First-principles data

r2SCAN+SOC run on Zr10Ti2PdIn3 intermetallic (Pmm2, orthorhombic), near configuration finished: DOS near E_F (about ±0.4 eV) = 1.050 states/eV per atom
GAM run on CuSiO3 (Pmma, orthorhombic), Nb substitutional on Si, 25% Nb doping (remark: not the ground state) finished: calculated gap between the highest occupied and lowest unoccupied levels = 0.000 eV
DFT-r2SCAN run on TiNi6Zn intermetallic (P4/mmm, tetragonal), Cu substitutional on Ni (site 2 of 2), 1 of 24 replaced finished: ΔE_sub = 0.2 eV
AM05 run on In5Al2NP6 (P1, triclinic), Si substitutional on P (site 3 of 6), 1 of 12 replaced (remark: doubtful: it includes the strain energy of another functional's geometry) finished: ΔE_sub = 2.2 eV
DD-r2SCANH run on Ag2CdGeS4 (Pmn2_1, orthorhombic) finished: calculated largest energy gap near the Fermi level = 2.088 eV, calculated gap between the highest occupied and lowest unoccupied levels = 2.088 eV [lab value: Ag2CdGeS4 (orthorhombic, Pna2_1, Pna21): band gap 2.32 eV]
DFT-PBEsol run on PtPd2Ge4 (platinum palladium germanide) (R-3m, rhombohedral), (11-20) slab, thickness t = 9.8 Å finished: WF = 4.7 eV
DFT-HSE06 run on AgCu3 (Imma), (001) surface, 14.8 Å film finished: WF = 4.4 eV
DFT-HSE06 run on BaHfS3 (barium hafnium sulfide) (R-3c, rhombohedral), (10-10) slab, thickness t = 8.1 Å finished: EA = 3.8 eV